First-principles data

Task: estimate the HSE06-D3(BJ)//r²SCAN+rVV10 result for the etch step HBr(g) → Br (on 1 Si) + H (on 1 N) (HBr splitting its H-Br bond, starting over Si and N) on bare β-Si3N4(10-10) (1.32 nm² cell) (remark: not checked against measurements).
Answer: intrinsic activation barrier (referenced to the adsorbed reactants) 0.28 eV, saddle-point energy relative to the separated-reactant asymptote -0.50 eV and back-reaction barrier 1.67 eV

Q: What does r²SCAN+rVV10 give for the reaction O-H* + O-Pd(acac)* → (O)2Pd* + Hacac (later ligand exchange; following O-H* + Pd(acac)2 → O-Pd(acac)* + Hacac; the grafted Pd is bonded to one O and one OH of the surface) on OH-functionalized amorphous SiO$_{2}$ (4.1 groups/nm²) (1.45 nm² cell) (remark: one patch of a glass that a learned potential made)?
A: The zero-point correction to the activation barrier (from the start of the path) is -0.09 eV.

Q: What does HISS give for C_O with added H near the a-Al$_{2}$O$_{3}$/a-In$_{3}$GaZn$_{2}$O$_{8}$ interface (2.3 Å into the amorphous In3GaZn2O8 from interface 1) (remark: one site in one model; one charge is only metastable; the passivant doesn't stay bonded at the defect; includes a wider rearrangement of the stack; an unsure charge correction; its depth differs with its charge; the same calculation in HSE06 missed its lab check)?
A: The E(+5/+4) − E$_{V}$, with E$_{V}$ of amorphous In$_{3}$GaZn$_{2}$O$_{8}$ is 5.04 eV.

Q: What does r²SCAN with HSE06 band edges give for yttrium on the zinc site in ordered Mg$_{0.125}$Zn$_{0.875}$Se [F-43m] (an ordered alloy, on the 4b site with 4 Se neighbours at a mean 2.47 Å) (remark: this method missed its lab check)?
A: The upper limit of the stable charge-state range is 1 e and the minimum stable charge state is 0.00 e.

Task: estimate the DD-PBE0 on HSE06 geometries result for scandium on the gallium site paired with a vacant nitrogen site in α-gallium nitride (charge -1, spin 1, about Cs symmetry, nucleus: N with 4 Ga at 1.92 to 2.00 Å, 3.64 Å from the atom with the most spin, mean of 4 alike) (remark: the ground state is unsure).
Answer: ¹⁴N isotropic hyperfine coupling constant 16.6 MHz, ¹⁴N dipolar HFCC A$_{dip}$ (A∥ = A$_{iso}$ + 2A_dip) 1.58 MHz, quadrupolar coupling constant C$_{Q}$ for nitrogen-14 -0.18 MHz and Voronoi spin population of the atom 0.073 electrons

Q: What does PBE0-D3(BJ)//ωB97X-D3(BJ) give for the gas-phase dissociative ionization e⁻ + SbMe2(tBu) → SbMe2 + tBu⁺ + 2 e⁻ (remark: not checked against measurements)?
A: The thermochemical threshold at 0 K is 8.78 eV.

Task: estimate the DD-PBE0 on HSE06 geometries result for Al on Hf's site next to interstitial Li in monoclinic HfO2 [P21/c] (charge +1, spin 1/2, about C1 symmetry, nucleus: Hf with 7 O at 2.06 to 2.21 Å, 3.19 Å from the atom with the most spin).
Answer: Voronoi spin population of the atom -0.005 electrons

Q: What does hybrid DFT (HSE06) give for an O atom (bonded to 3 Al at 1.75 to 1.95 Å; 2.4 Å from the defect's centre; 4.5 Å into the amorphous Al2O3 from the other interface) at interstitial H (charge -1; 4.7 Å into the amorphous Al2O3 from the interface) in a stack of amorphous Al$_{2}$O$_{3}$ capped with amorphous HfO$_{2}$ (remark: one small model of the interface)?
A: The IAO partial charge on O in the ground state is -0.90 e.

Task: estimate the LAK on r²SCAN geometries result for a Ga atom (bonded to 4 O; 3.76 Å from the defect) at interstitial H (charge -1; as a hydroxyl; nearest metals Ga at 2.4 Å, Ga at 2.5 Å, Ga at 2.6 Å, Ga at 2.6 Å and Ga at 2.9 Å) in Ga-Zn-O in the amorphous phase (Ga:Zn at. ratio 5:1) (remark: such values missed their lab check; a learned potential made the glass; metals trap two of the electrons; includes a lasting rearrangement of the glass).
Answer: ⁷¹Ga quadrupole coupling constant (C_Q) 16.1 MHz

Q: What does r²SCAN+rVV10//rev-vdW-DF2 give for Pt(CH$_{2}$CCH$_{2}$)* → Pt* + CH$_{2}$CCH$_{2}$* on the Pt(111) surface (remark: this method puts whole depositions too far uphill)?
A: The reaction energy with each species adsorbed separately is 0.15 eV.

Q: What does r²SCAN+rVV10 give for a near-interface N dangling bond back-bonded to two Si for Si$_{3}$N$_{4}$ on Si(001) (3.0 Å into the amorphous Si3N4 from interface 1, total charge 0, reaction: N-H + H′2 → N-H′ + HH′) (remark: one path at one site in one model; not checked against measurements)?
A: The initial-state energy E$_{IS}$ referenced to the isolated neutral passivated dangling bond and H$_{2}$(g) is 0.22 eV and the transition-state energy relative to the isolated neutral passivated site and gas-phase H$_{2}$ is 2.22 eV.

Task: estimate the DFT-PBEsol result for a single Co adatom on Cu(111) with Mn in a quarter of its top layer (remark: not checked against measurements; a lower route may have been missed; the added element's arrangement is assumed).
Answer: hopping diffusion barrier E$_{hop}$ along the lowest-barrier direction 0.201 eV

Q: What does r²SCAN+rVV10 give for a wurtzite Al$_{0.67}$Sc$_{0.33}$N(0001) thin-film capacitor with its top and bottom Mo(110) electrodes shorted together (8 cation planes thick, ordered alloy with zigzag chains of the rarer cation, bcc Mo strained to fit the film, abrupt single-domain model, with 1 N removed and 1 O added for each outermost cation at its top interface, polarized away from the top interface, at the interface that the polarization points toward) (remark: not checked against measurements)?
A: The area-normalised count of contacts from film scandium to electrode molybdenum is 16.9 per nm², the closest Sc(film)···Mo(electrode) contact is 2.77 Å and the mean contact distance d(Sc_film–Mo_electrode) is 3.46 Å.

Task: estimate the r²SCAN + harmonic transition-state theory result for a regular O atom near the interface of SiO2 on 4H-SiC(1-100) (1.1 Å into the amorphous SiO2 from interface 1, total charge +1, reaction: H in a bond of the channel → H on the interface's O) (remark: one path at one site in one model; only H's modes are counted; no tunnelling; not checked against measurements).
Answer: k$_{H}$/k$_{D}$ for the forward reaction at 125 °C 2.7, k$_{H}$/k$_{D}$ for the forward reaction at 400 °C 1.9, k$_{H}$/k$_{D}$ for the reverse reaction at 125 °C 3.4 and k$_{H}$/k$_{D}$ for the reverse reaction at 400 °C 2.1

Q: What does DFT-PBEsol give for Pca2₁ Hf$_{0.5}$Zr$_{0.5}$O$_{2}$ with Ge on 3.12% and Ti on 3.12% of the cation sites (stress-free, one quasi-random Hf15Zr15GeTiO64 cell, uniform polarization reversal through the tetragonal structure) (remark: not checked against measurements)?
A: The activation barrier for ferroelectric switching is 39.4 meV per formula unit, the energy of the switched state referenced to the as-built state, dopants staying on the same sites is 2.7 meV per formula unit and the ferroelectric polarization P$_{s}$ along c, half of the total reversal 2P_s is 50.2 μC cm⁻².

Q: What does HSE06 on r²SCAN geometries give for an In atom (bonded to 6 O; 3.78 Å from the defect) at an O vacancy holding one H (charge -1; as H on metal; the missing O was bonded to 1 In, 1 Ga and 2 Zn; nearest metals Ga at 1.5 Å, Zn at 1.9 Å, In at 2.0 Å, Zn at 2.7 Å and Zn at 2.8 Å) in amorphous In-Ga-Zn oxide (In:Ga:Zn = 5:1:6) (remark: such values missed their lab check, which had only other elements; a learned potential made the glass; it may ionize in a larger cell; metals trap two of the electrons, and in HSE06 such forms are almost never as stable as charge +1)?
A: The quadrupole coupling constant C_Q of ¹¹⁵In is 192 MHz.

Q: What does DFT (r2SCAN) give for S on As's site next to Zn on Ga's site in zinc-blende GaAs [F-43m] (charge 0, C3v symmetry)?
A: The average distance between the defect S and its 3 neighbouring Ga atoms in a supercell of 64 lattice sites sampled at a single k-point is 2.445 Å and the net μ$_{spin}$ is 0 μ_B.

Task: estimate the rev-vdW-DF2 on r²SCAN+rVV10 geometries result for the reaction Si-Si + HBr → Si-Br + H-Si of one molecule with one Si-Si bond in hydrogenated amorphous silicon, with 10% H (modelled as H12Si108) (at one 2.43 Å bond picked for a low product, with the attacked Si bonded to 4 Si, and the leaving Si to 4 Si at angles of 62°, 91° and 119° to the bond) (remark: the same calculation in r2SCAN+rVV10 missed its lab check on reaction energies; a learned potential made the glass; some cells of the glass have a lower form; the molecule falls apart with no barrier).
Answer: ΔE$_{rxn}$ (vs. free molecule + empty glass, negative = favourable) -1.55 eV

Q: What does DFT-PBEsol give for ruthenium [Fm-3m] (in uniaxial strain normal to (100), lateral lattice held)?
A: The true tensile stress at 1.2% strain is 5.93 GPa, the true tensile stress at 3% strain is 14.1 GPa and the true tensile stress at 6% strain is 26.1 GPa.

Task: estimate the HSE06 (partly with r²SCAN force constants) + T-matrix and Boltzmann transport result for V on In's site in wurtzite InN [P63mc] (charge +2, no free-carrier scattering, 1e20 defects/cm³) (remark: the same calculation in r2SCAN missed its lab check on dopants that give free carriers; the defect's scattering is probably a little low; the change in the bonds probably reaches beyond the atoms calculated; from a small supercell, whose images affect the defect strongly).
Answer: κ$_{lat}$ perpendicular to c at 300 K 62.9 W m-1 K-1 and phonon thermal conductivity parallel to the c-axis at T = 300 K 65.5 W m-1 K-1

Task: estimate the DFT (r2SCAN) result for titanium on the boron site in cubic boron arsenide (in its lowest form at each charge) (remark: not checked against measurements).
Answer: donor level (0/+1) above E$_{v}$ 0.43 eV, d(E$_{T}$ − E$_{V}$)/dp, +1/0 level 38 meV/GPa and ∂(E$_{CBM}$ − ε(+1/0))/∂P -45 meV/GPa

Task: estimate the HSE06 + transition-state theory with r²SCAN prefactors result for oxygen vacancy in amorphous mixed In–Sn oxide, metal ratio In:Sn = 9:1 (mean over sites) (remark: a learned potential made the glass; not checked against measurements; leaves out hops that are too fast for the theory, which lowers the mean).
Answer: log₁₀ Γ$_{v}$ (Γ$_{v}$ in s⁻¹), minimum-barrier vacancy hop, charge +2, T = 100 °C 4.9, log₁₀ Γ$_{v}$ (Γ$_{v}$ in s⁻¹), minimum-barrier vacancy hop, charge +2, T = 250 °C 7.3 and log₁₀ Γ$_{v}$ (Γ$_{v}$ in s⁻¹), minimum-barrier vacancy hop, charge +2, T = 400 °C 8.6

Q: What does PBEsol with a finer k-mesh on r²SCAN+rVV10 geometries give for a shorted capacitor of polar (Pca21) Hf0.5Zr0.5O2 (001) between W(110) electrodes (8 cation planes thick, ordered alloy, at -2% biaxial strain, bcc W strained to fit the film, abrupt single-domain model, polarization counted from cubic fluorite) (remark: the same calculation in r2SCAN+rVV10 missed its lab check; includes any change in the interface's bonding)?
A: The n-type SBH difference between polarization states (away from minus toward the electrode) is -0.34 eV.

Q: What does HISS give for Ag on Sn's site in rutile SnO2 [P42/mnm] (net spin 0 μB at charge +1 and 1 μB at charge 0)?
A: The ΔQ in the one-dimensional configuration coordinate diagram (+1/0) is 1.61 amu^½ Å and the largest single-atom relaxation between charge states +1 and 0 is 0.17 Å.

Q: What does rev-vdW-DF2//r²SCAN+rVV10 give for the etch step (*C)CH3 + H(g) → *C• + CH4(g) (H• breaking the last C-C back bond; once the site has reacted with 2 H2) on diamond(100)-(2×1), with one H on each dimer atom (1.01 nm² cell) (remark: r2SCAN+rVV10 missed its lab check on barriers; semilocal DFT tends to lower or remove radicals' barriers)?
A: The ΔE‡ relative to the adsorbed state is 0.37 eV, the saddle-point energy relative to the separated reactants is 0.26 eV, the reverse activation energy from the adsorbed products is 4.32 eV and the maximum energy climb along the path through desorption, from any state to a later one is 0.37 eV.

Q: What does transition-state theory with Eckart tunneling on PBE0-D3(BJ)//ωB97X-D3(BJ) give for the formation of Ru(NH2)2Cl4 from RuCl4 and N2H4 by gas-phase oxidative addition (remark: the same calculation in ωB97M-V missed its lab check on rates; a ground state's spin is unsure; spin-contaminated; needs a change of spin, so may be far slower; may be far slower at low pressure; the pair may be trapped as a complex)?
A: The log10 of the high-pressure-limit rate constant (cm³ molecule⁻¹ s⁻¹) for the triplet pathway at 100 °C is -19.1, the log10 of the high-pressure-limit rate constant (cm³ molecule⁻¹ s⁻¹) for the triplet pathway at 200 °C is -17.9, the log10 of the high-pressure-limit rate constant (cm³ molecule⁻¹ s⁻¹) for the triplet pathway at 300 °C is -17.1 and the log10 of the high-pressure-limit rate constant (cm³ molecule⁻¹ s⁻¹) for the triplet pathway at 400 °C is -16.4.

Q: What does detailed balance with unit sticking on r²SCAN+rVV10//rev-vdW-DF2 give for Ir(cod)Cp adsorbed on Ir(211) (cod: 1,5-cyclooctadiene) (remark: the same calculation in rev-vdW-DF2 missed its lab check on binding energies; an adsorbate's ring lies on the surface, and has nearly left its metal)?
A: The lg(k$_{des}$/s⁻¹) at T = 200 °C is -29.4, the lg(k$_{des}$/s⁻¹) at T = 300 °C is -20.9 and the lg(k$_{des}$/s⁻¹) at T = 400 °C is -15.0.

Task: estimate the r²SCAN molecular dynamics result for one impact of a neutral 5 eV Cl atom on Si(100)-2×1 fully covered by Cl-Si-Si-Cl dimers (incident along the normal, on a line that passes 1.91 Å from Si 1.2 Å below the top and 0.14 Å from Si 2.5 Å below the top, slab at 0 K, depths below the host's highest atom, negative above it) (remark: one trajectory, not a mean).
Answer: slab kinetic energy at 75.3 fs 0.67 eV, slab kinetic energy at 87.1 fs 0.69 eV, slab kinetic energy at 101.7 fs 1.01 eV, slab kinetic energy at 104.7 fs 1.35 eV, slab kinetic energy at 182.7 fs 2.06 eV and slab kinetic energy at 224.7 fs 2.61 eV

Q: What does rev-vdW-DF2 give for the reaction Co(CH3N(CH2)CH2CH2N(CH3)CH3)Cl2* → CoCl2* + CH3N(CH2)CH2CH2N(CH3)CH3* on Co/Si-terminated CoSi2(110)?
A: The length of the breaking Co-N bond in the transition state is 4.49 Å, the TS imaginary mode frequency with a frozen slab (absolute value) is 210 1/cm, the net atomic Bader charges summed over the adsorbate in the transition state is -1.60 e and the E$_{ZPE}$(TS) − E$_{ZPE}$(IS) is -0.08 eV.

Q: What does r²SCAN+rVV10 on rescaled r²SCAN geometries give for the carbon interstitial in zirconium disilicide [Cmcm] (under 1 bar each of CH4 and H2, if no compound forms) (remark: not checked against measurements)?
A: The log10 of the carbon solubility (atoms per host atom) at 100 °C is -43.3, the log10 of the carbon solubility (atoms per host atom) at 400 °C is -21.9 and the log10 of the carbon solubility (atoms per host atom) at 800 °C is -11.7.

Q: What does DFT (r2SCAN) give for an extra Pd atom in amorphous InGaZnO4 (charge +2, Fermi level at mid-gap, mean over cells' lowest sites) (remark: not checked against measurements; a learned potential made the glass)?
A: The heat of solution relative to bulk Pd is -0.03 eV and the solution energy with a gas-phase Pd atom as reference is -4.13 eV.

Task: estimate the DFT (r2SCAN) result for iridium on the zirconium site in monoclinic zirconia (net spin 1 μB at charge -2 and 0 μB at charge -3) (remark: one charge is never the lowest (negative U); such barriers missed their lab check, and real ones can be far lower).
Answer: classical thermal barrier for electron capture from the 1D configuration-coordinate model, starting charge state -2 0.03 eV and Marcus barrier for electron capture in charge state -2 0.02 eV